DFT results

compound; symmetry; system; theory; remark; ΔE_sub [eV]
Hf3NbAl2C2; P3m1; Pb dopant on an Al site (next to 6 Al, 3 Hf and 3 Nb), sublattice concentration 1/8; DFT (PBEsol); -; 0.24
ordered Sr0.5Ca0.5Si2; P-3m1; Sc dopant on a Ca site, sublattice concentration 1/4; r²SCAN-L; -; 0.59
magnesium orthovanadate; R-3m; H dopant on an O site (3-fold site), sublattice concentration 1/32; DFT (PBEsol); -; 4.61
InGaS3; P61; Pb dopant on an In site, sublattice concentration 1/6; MACE-MPA-0 (machine-learned potential); -; 1.04
BaGe2; Pnma; K substituting for Ba (9-fold site), 1 in 16; DFT (r2SCAN); -; 1.98
TiNbGe; I4/mmm; W dopant on a Nb site, sublattice concentration 1/10; SevenNet-l3i5 (machine-learned potential); -; 0.64
Pt7In; Fm-3m; Ga dopant on an In site, sublattice concentration 1/8; SG4; -; -0.39
CaPtSi; P213; Ga dopant on a Si site, sublattice concentration 1/16; DFT (PBEsol); doubtful; 0.54
fergusonite YNbO4; C2/c; Cd substituting for Nb, 1 in 4; DFT (PBEsol); doubtful: the cell isn't fully relaxed; 11.59
wurtz-stannite Ag2CdSiS4; -; Cl dopant on a S site (site 1 of 3), sublattice concentration 1/16; DFT (r2SCAN); -; 1.29
B2 ruthenium monosilicide; -; Pb dopant on a Si site, sublattice concentration 1/16; rev-vdW-DF2; -; 4.38
Ca5Mg; P-6m2; Ag dopant on a Mg site, sublattice concentration 1/4; PET-OMat-S (machine-learned potential); -; -0.93